First-principles data

compound	space group	theory	result
Ba2AgIn4Ga3	P-4m2, tetragonal	DFT-r2SCAN	imaginary part of the interband dielectric function at 3 eV 14; imaginary part of the interband dielectric function at 5 eV 4.9
Zr2TaMo3	R-3m, rhombohedral	DFT-r2SCAN	imaginary part of the interband dielectric function at 0.5 eV 72; imaginary part of the interband dielectric function at 0.75 eV 45; imaginary part of the interband dielectric function at 1 eV 39; imaginary part of the interband dielectric function at 1.25 eV 39; imaginary part of the interband dielectric function at 1.5 eV 42; imaginary part of the interband dielectric function at 2 eV 38
IrPt	P4/nmm, tetragonal	DFT-r2SCAN	imaginary part of the interband dielectric function at 3 eV 14; imaginary part of the interband dielectric function at 5 eV 5.3
Y3Zn4Si4	Immm, orthorhombic	DFT-r2SCAN	imaginary part of the interband dielectric function at 0.5 eV 18; imaginary part of the interband dielectric function at 0.75 eV 14; imaginary part of the interband dielectric function at 1 eV 19; imaginary part of the interband dielectric function at 1.25 eV 24; imaginary part of the interband dielectric function at 1.5 eV 27; imaginary part of the interband dielectric function at 2 eV 20
SrAu5In	I-4m2, tetragonal	DFT-r2SCAN	imaginary part of the interband dielectric function at 3 eV 7.1; imaginary part of the interband dielectric function at 5 eV 4.5
Y2IrInC	P4/mmm, tetragonal	DFT-r2SCAN	imaginary part of the interband dielectric function at 0.5 eV 44; imaginary part of the interband dielectric function at 0.75 eV 33; imaginary part of the interband dielectric function at 1 eV 20; imaginary part of the interband dielectric function at 1.25 eV 16; imaginary part of the interband dielectric function at 1.5 eV 12; imaginary part of the interband dielectric function at 2 eV 16
ZrPt5	Cmmm, orthorhombic	DFT-r2SCAN	imaginary part of the interband dielectric function at 0.5 eV 101; imaginary part of the interband dielectric function at 0.75 eV 47; imaginary part of the interband dielectric function at 1 eV 32; imaginary part of the interband dielectric function at 1.25 eV 23; imaginary part of the interband dielectric function at 1.5 eV 24; imaginary part of the interband dielectric function at 2 eV 29
Ca2MgAl2	Immm, orthorhombic	DFT-r2SCAN	imaginary part of the interband dielectric function at 3 eV 6.0; imaginary part of the interband dielectric function at 5 eV 4.2
Ho4CoCd	F-43m, cubic	DFT-r2SCAN	imaginary part of the interband dielectric function at 0.5 eV 75; imaginary part of the interband dielectric function at 0.75 eV 46; imaginary part of the interband dielectric function at 1 eV 38; imaginary part of the interband dielectric function at 1.25 eV 33; imaginary part of the interband dielectric function at 1.5 eV 26; imaginary part of the interband dielectric function at 2 eV 18
La2Rh2Al	Immm	DFT-r2SCAN	imaginary part of the interband dielectric function at 3 eV 18; imaginary part of the interband dielectric function at 5 eV 6.7
SrNi2Cu3	P6/mmm	DFT-r2SCAN	imaginary part of the interband dielectric function at 0.5 eV 37; imaginary part of the interband dielectric function at 0.75 eV 46; imaginary part of the interband dielectric function at 1 eV 41; imaginary part of the interband dielectric function at 1.25 eV 24; imaginary part of the interband dielectric function at 1.5 eV 18; imaginary part of the interband dielectric function at 2 eV 13
La4AuO7	C2/m, monoclinic	DFT-r2SCAN	imaginary part of the interband dielectric function at 3 eV 0.49; imaginary part of the interband dielectric function at 5 eV 1.9